DFT (PBEsol) gives Al2In2SbTe3 in Imm2 (remark: doubtful: the cell and its end members may not have kept one structure) an energy of mixing from In4SbTe3 and Al4SbTe3 in the I4/mmm structure of 16.47 meV/atom.